Calculated properties

| formula | symmetry | functional | result |
|---|---|---|---|
| Ni3CuZn4 | I4/mmm | r2SCAN | plasma frequency 6.66 eV; rms Fermi velocity 8.55 ×10⁵ m/s; resistivity times mean free path 9.73 ×10⁻¹⁶ Ω m²; lowest plasma frequency 5.93 eV; highest plasma frequency 7.92 eV; resistivity times mean free path along best axis 7.21 ×10⁻¹⁶ Ω m² |
| BaCa₂Bi₂O₇ | I4/mmm, No. 139 | r2SCAN | plasma frequency 3.06 eV; rms Fermi velocity 6.08 ×10⁵ m/s; resistivity times mean free path 33.4 ×10⁻¹⁶ Ω m²; lowest plasma frequency 0.12 eV; highest plasma frequency 3.75 eV; resistivity times mean free path along best axis 22.3 ×10⁻¹⁶ Ω m² |
| TmTiGe | P4/nmm, No. 129 | r2SCAN | plasma frequency 2.84 eV; rms Fermi velocity 3.98 ×10⁵ m/s; resistivity times mean free path 25.5 ×10⁻¹⁶ Ω m²; lowest plasma frequency 1.59 eV; highest plasma frequency 3.30 eV; resistivity times mean free path along best axis 19.3 ×10⁻¹⁶ Ω m² |
| A15 Nb₃Sn | Pm3̄n, No. 223 | r2SCAN | plasma frequency 3.62 eV; rms Fermi velocity 2.63 ×10⁵ m/s; resistivity times mean free path 10.8 ×10⁻¹⁶ Ω m²; spin polarisation of current -27 % |
| Zr₄PTe₅ | C2/m, No. 12 | r2SCAN+rVV10 | plasma frequency 2.23 eV; rms Fermi velocity 4.05 ×10⁵ m/s; resistivity times mean free path 42.2 ×10⁻¹⁶ Ω m²; lowest plasma frequency 1.04 eV; highest plasma frequency 3.25 eV; resistivity times mean free path along best axis 20.0 ×10⁻¹⁶ Ω m² |
| Ni₈GeSi₇ | P1̄, No. 2 | r2SCAN | plasma frequency 4.81 eV; rms Fermi velocity 6.51 ×10⁵ m/s; resistivity times mean free path 14.6 ×10⁻¹⁶ Ω m²; lowest plasma frequency 4.44 eV; highest plasma frequency 5.00 eV; resistivity times mean free path along best axis 13.2 ×10⁻¹⁶ Ω m² |
| La6Sb2PTe3 | C2/m | r2SCAN+rVV10 | plasma frequency 2.58 eV; rms Fermi velocity 4.43 ×10⁵ m/s; resistivity times mean free path 35.0 ×10⁻¹⁶ Ω m²; lowest plasma frequency 2.31 eV; highest plasma frequency 2.80 eV; resistivity times mean free path along best axis 29.9 ×10⁻¹⁶ Ω m² |
| Mn₂CrGa | P4/mmm, No. 123 | r2SCAN | plasma frequency 4.23 eV; rms Fermi velocity 4.39 ×10⁵ m/s; resistivity times mean free path 13.3 ×10⁻¹⁶ Ω m²; lowest plasma frequency 3.41 eV; highest plasma frequency 4.58 eV; resistivity times mean free path along best axis 12.2 ×10⁻¹⁶ Ω m² |